First-principles data

Calculations on the reaction RhCp(CO)2* → Rh(CO)2* + (Cp)* on Rh(111) precovered with 10.2 O per nm² (1.57 nm² cell) with RPBE//rev-vdW-DF2 (remark: the barrier may be far too high, as the path may not begin at the reactant's lowest pose; DFT didn't follow the whole path) yield a transition-state energy relative to the gas-phase reactant of 3.40 eV.
Calculations on the reaction Al(iPr-amd)(CH3)2* → Al(iPr-amd)(CH3)* + CH3* on Al-terminated θ-CuAl2(001) (iPr-amd: N,N'-diisopropylacetamidinate) with RPBE//rev-vdW-DF2 (remark: the barrier may be too low, as DFT didn't follow the whole path; the top lies below the separated reactants or products) yield a transition-state energy relative to the gas-phase reactant of 1.24 eV.